{"compound": "rhombohedral Cd3ZnS4", "space_group": "No. 160", "system": "mercury on the zinc site (HgZn), 1/4 substitution", "method": "hybrid DFT (HSE06)", "substitution energy [eV]": 1.2}
{"compound": "CoCrP2", "space_group": "P21/m", "system": "(001) surface, 17.3 Å film", "method": "DFT (r2SCAN)", "remark": "doubtful: the cells may be in different spin or electronic states, so their differences needn't come from the stated change", "work function [eV]": 5.3}
{"compound": "orthorhombic SrGaBi", "space_group": "No. 62", "system": "(110) face, 8.4 Å thick film", "method": "rev-vdW-DF2", "density of states within about 0.2 eV of the Fermi level [states/eV per atom]": 0.233}
{"compound": "Bi2Te3-type In2Te3", "method": "SG4", "density of states within about 0.4 eV of the Fermi level [states/eV per atom]": 0.363}
{"compound": "orthorhombic SrCa2WN4", "space_group": "No. 31", "system": "neutral missing tungsten atom (VW), 32-atom cell, chemical potentials of the pure elements", "method": "hybrid DFT (HSE06)", "remark": "doubtful: it includes the strain energy of another functional's geometry", "defect formation energy [eV]": 8.4}
{"compound": "Y3IrAg2", "space_group": "P-3m1", "system": "(10-10) surface, 4.3 Å film", "method": "vdW-DF3-opt2", "density of states within about 0.2 eV of the Fermi level [states/eV per atom]": 0.896}
{"compound": "orthorhombic ZrTiO4", "space_group": "No. 51", "observed": "ZrTiO4 (Pbcn): formation enthalpy = -2024.1 kJ/mol (298 K)", "method": "hybrid DFT (HSE06)", "energy of formation [eV per atom]": -3.3}
{"compound": "IrAg2Zn8", "space_group": "Immm", "method": "DFT (PBEsol)", "density of states within about 0.4 eV of the Fermi level [states/eV per atom]": 0.256, "shear modulus (Hill average) [GPa]": 33.14, "Young's modulus (Hill average) [GPa]": 90.86, "Poisson's ratio (Hill average)": 0.371, "longitudinal speed of sound in a polycrystal [km/s]": 4.098, "transverse speed of sound in a polycrystal [km/s]": 1.856}
{"compound": "KLiSO4", "space_group": "P63", "system": "N substituting for O (2-fold site), 1 in 24", "method": "vdW-DF-cx", "net spin moment of the cell [μB]": 1, "largest spin moment on one atom [μB]": 0.693}
{"compound": "tetragonal BaAg3In4", "space_group": "No. 123", "method": "DFT (PBEsol)", "density of states within about 0.4 eV of the Fermi level [states/eV per atom]": 0.426}
{"compound": "monoclinic Y3CoTe", "space_group": "No. 11", "system": "(110) face, 3.5 Å thick film", "method": "PBEsol+DMFT", "largest lasting moment of a d shell in the paramagnet [μB]": 0.065, "largest instantaneous moment of a d shell [μB]": 1.410}
{"compound": "hexagonal Hf4AuGaN2", "space_group": "No. 187", "system": "aluminum on the gallium site (AlGa), 1/4 substitution", "method": "SevenNet-0 (machine-learned potential)", "substitution energy [eV]": 0.1}
{"compound": "In2Ga2BAs5", "space_group": "Cm", "system": "N substituting for As (site 2 of 5), 1 in 15", "method": "HISS", "calculated widest gap near the Fermi level [eV]": 0.960, "calculated gap between filled and empty levels [eV]": 0.960}
{"compound": "tetragonal Ni7Ge2Si", "space_group": "No. 139", "system": "(100) face, 5.4 Å thick film", "method": "hybrid DFT (HSE06)", "work function [eV]": 4.6}
{"compound": "PbCd3Se2TeS", "space_group": "Fmm2", "method": "DFT (PBEsol)", "volume [Å³ per atom]": 31}
{"compound": "Sc6InGa", "space_group": "P4/mmm", "system": "neutral Sc vacancy (next to 4 In and 8 Sc), 32-atom cell, from the pure elements", "method": "DFT (r2SCAN)", "defect formation energy [eV]": 1.4}
{"compound": "RbCaCl3", "space_group": "P4/mbm", "system": "(101) surface, 4.4 Å film", "method": "DFT (PBEsol)", "calculated band gap [eV]": 5.3}
{"compound": "TeAsCl", "system": "neutral Cl vacancy in a sheet, 36-atom cell", "method": "DFT (PBEsol)", "remark": "doubtful", "electron affinity [eV]": 5.4}
{"compound": "triclinic Cs2Sn2Bi2I3Br9", "space_group": "No. 1", "method": "DFT (PBEsol)", "volume [Å³ per atom]": 44}
{"compound": "tetragonal SnS2", "space_group": "No. 122", "system": "aluminum on the tin site (AlSn), 1/10 substitution", "method": "PBEsol+D3", "net spin moment of the cell [μB]": 0.980, "largest spin moment on one atom [μB]": 0.132}
{"compound": "tetragonal Fe3Co2", "space_group": "No. 123", "method": "DFT (r2SCAN)", "density of states within about 0.2 eV of the Fermi level [states/eV per atom]": 0.338, "spin polarisation near the Fermi level [%]": -21.64, "largest spin moment on one atom [μB]": 3.078}
{"compound": "trigonal Hf3Ti2W3C4", "space_group": "No. 156", "system": "neutral missing hafnium atom (VHf) (site 2 of 3), 48 atoms/cell", "method": "DFT (r2SCAN)", "remark": "doubtful: the cells may differ in a second way, such as a distortion that only some of them made, so their differences needn't come from the stated change", "density of states within about 0.4 eV of the Fermi level [states/eV per atom]": 0.679}
{"compound": "MgHgI2", "space_group": "R-3m", "system": "(11-20) surface, 8.2 Å film", "method": "sX-LDA", "remark": "doubtful: the cells may differ in a second way, such as a distortion that only some of them made, so their differences needn't come from the stated change", "ionization potential [eV]": 5.4}
{"compound": "Bi8Se3", "space_group": "C2/m", "system": "Te substituting for Se (6-fold site), 1 in 9", "method": "rVV10", "substitution energy [eV]": 0.4}
{"compound": "Hf2AlSi2", "space_group": "Immm", "system": "(100) surface, 5.7 Å film", "method": "hybrid DFT (HSE06)", "remark": "doubtful: it includes the strain energy of another functional's geometry", "surface energy [J/m²]": 2.0}
{"compound": "monoclinic Fe2IrRh6", "space_group": "No. 12", "system": "(001) face, 6.4 Å thick film", "method": "r²SCAN+rVV10", "work function [eV]": 5.0}
{"compound": "monoclinic AgZnInTe3", "space_group": "No. 8", "method": "PET-OMat-S (machine-learned potential)", "bulk modulus [GPa]": 37}
{"compound": "AlB3N4", "space_group": "R3m", "system": "(11-20) surface, 6.7 Å film", "method": "DFT (r2SCAN)", "surface energy [J/m²]": 1.5}
{"compound": "tetragonal Y2PtN2", "space_group": "No. 139", "system": "oxygen on the nitrogen site (ON), 1/10 substitution", "method": "rMS-RPBEl", "remark": "doubtful: it includes the strain energy of another functional's geometry", "substitution energy [eV]": -2.8}
{"compound": "monoclinic Ag3Te2", "space_group": "No. 3", "system": "lithium on the silver site (LiAg) (10-fold site), 1/18 substitution", "method": "DFT (PBEsol)", "density of states within about 0.4 eV of the Fermi level [states/eV per atom]": 0.448}
{"compound": "BaAg2GaSn", "space_group": "P4/nmm", "system": "Mg substituting for Sn, 25% Mg", "method": "r²SCAN+SOC", "remark": "doubtful", "density of states within about 0.4 eV of the Fermi level [states/eV per atom]": 0.454}
{"compound": "orthorhombic LaPdSi2", "space_group": "No. 63", "method": "DFT (r2SCAN)", "energy of formation [eV per atom]": -0.9}